Q: What does DFT (r2SCAN) give for monoclinic KLiYF$_{5}$ (potassium lithium yttrium fluoride) (P2$_{1}$/c, No. 14)?
A: The rms vibrational amplitude of potassium along a single axis at T = 0 K is 0.059 Å, the rms vibrational amplitude of lithium along a single axis at T = 0 K is 0.084 Å, the rms vibrational amplitude of yttrium along a single axis at T = 0 K is 0.036 Å and the rms vibrational amplitude of fluorine along a single axis at T = 0 K is 0.065 Å.

Q: What does DFT (r2SCAN) give for orthorhombic SrZn$_{2}$O$_{3}$ (strontium zinc oxide) (Immm, No. 71)?
A: The rms vibrational amplitude of strontium along a single axis at T = 0 K is 0.042 Å, the rms vibrational amplitude of zinc along a single axis at T = 0 K is 0.041 Å and the rms vibrational amplitude of oxygen along a single axis at T = 0 K is 0.059 Å.